DFT results

SevenNet-l3i5 (machine-learned potential) run on monoclinic ZrSnS4 (space group No. 7) finished: bulk modulus = 52 GPa
PET-MAD-S 1.6 (machine-learned potential) run on monoclinic GeHf5N8 (space group No. 6) finished: shear modulus (Hill average) = 40.82 GPa, Young's modulus (Hill average) = 109.6 GPa, Poisson's ratio (Hill average) = 0.343, longitudinal speed of sound in a polycrystal = 4.510 km/s, transverse speed of sound in a polycrystal = 2.205 km/s, elastic Debye temperature = 297.6 K
PBEsol run on Heusler MnCo2Si finished: bulk modulus = 247 GPa
PBE run on orthorhombic GeZr2O6 (space group No. 21) finished: volume = 23 Å³/atom